{"compound": "IrRhCuGa", "space_group": "F-43m", "method": "GGA-PBEsol", "elastic constant C44 [GPa]": 134.6, "Poisson's ratio (Hill average)": 0.332, "longitudinal speed of sound in a polycrystal [km/s]": 5.147, "transverse speed of sound in a polycrystal [km/s]": 2.580, "elastic Debye temperature [K]": 365.9}
{"compound": "Hg2ZnSeTe2", "space_group": "Imm2", "system": "-3.6% uniaxial strain along [100]", "method": "r2SCAN meta-GGA", "remark": "without LO-TO splitting", "highest zone-center phonon frequency [cm⁻¹]": 184}
{"compound": "Cu2Al2SeTe3", "space_group": "C2", "method": "TASK", "mean electron effective mass [electron masses]": 0.23}
{"compound": "NaRuF6", "space_group": "P312", "method": "DD-RSH-CAM", "net magnetic moment [μB per atom]": 0.38}
{"compound": "HfZrO4", "space_group": "Pmmn", "system": "+2.25% shear strain between [010] and [100]", "method": "r2SCAN meta-GGA", "lowest optical phonon at the zone centre (negative if imaginary) [cm⁻¹]": 28.73}
{"compound": "rhombohedral Sb", "space_group": "R-3m", "method": "SevenNet-l3i5 (machine-learned potential)", "lowest optical phonon at the zone centre (negative if imaginary) [cm⁻¹]": 94.80}
{"compound": "MgCuN", "space_group": "P42/mmc", "method": "DFT-LDA", "volume [Å³ per atom]": 11.8}
{"compound": "CdCu2O3", "space_group": "Pmmn", "method": "r2SCAN meta-GGA", "density of states within about 0.4 eV of the Fermi level [states/eV per atom]": 0.285, "highest zone-centre vibration of the computed cell [cm⁻¹]": 577.0}
{"compound": "In2AlAsSb2", "space_group": "P3m1", "system": "-1% biaxial strain in the (0001) plane", "method": "r2SCAN meta-GGA", "lattice constant a [Å]": 4.393, "lattice constant c [Å]": 21.90, "density [g/cm³]": 5.217, "mean distance to the nearest neighbour [Å]": 2.659, "shortest distance from In to its first shell of neighbours [Å]": 2.647, "longest distance from In to its first shell of neighbours [Å]": 2.833}
{"compound": "Rb2TlCO3F", "space_group": "P21/m", "method": "GGA-PBEsol", "volume [Å³ per atom]": 18.7}
{"compound": "Ga2SSe2", "space_group": "Imm2", "method": "GGA-PBEsol", "elastic Debye temperature [K]": 247.6}
{"compound": "Ca3BBiO3", "space_group": "P63/mmc", "method": "GGA-PBEsol", "formation energy [eV per atom]": -2.37}